Computed values

compound & system & functional & remark & core-level Ti 2p3/2 binding-energy shift (relative to the substrate's own line) [eV] \\
\hline
bare (101) surface of anatase TiO$_2$ & surface Ti atom (bonded to 5 O, and to Cl of the adsorbate; 0.8 Å below the adsorbate-free surface's top heavy atom; one of 2 alike) beside intact adsorbed SiHCl3, coverage = 0.86/nm2 & PBEsol ΔSCF on r²SCAN+rVV10 geometries & its lab check passed, but had no case like this; at best metastable, as a reacted form is lower; less sure for a transition metal in a compound & -0.11 \\
clean (100) surface of TiN & surface Ti atom (bonded to 5 N, and to N of the adsorbate; 0.3 Å above the adsorbate-free surface's top heavy atom) beside the adsorbed product of the step SiH3* → SiH2* + H* (earlier: SiH3(NiPr2) dissociates at its bond to NiPr2), coverage = 0.86/nm2 & PBEsol ΔSCF on r²SCAN+rVV10 geometries & its lab check passed, but had no case like this; the product may have lower forms & 0.45 \\
clean C54 TiSi$_2$(001) surface & surface Ti atom (bonded to 6 Si, and to O, Cl and Mo of the adsorbate; 0.1 Å above the adsorbate-free surface's top heavy atom) beside reacted MoOCl4 (split into Cl2Mo (on Si and Ti), O (on Si and Ti) and 2 × Cl (on Ti)), coverage = 0.64/nm2 & RPBE ΔSCF on r²SCAN+rVV10 geometries & its lab check passed, but had no case like this; the thin slab distorts; the surface is metastable, as it has a lower form; other products may be lower & 0.71 \\